DFT results

Crystal	Theory	Magnetization M [Bohr magnetons per atom]
L12 Rh3Sc	r2SCAN	0.00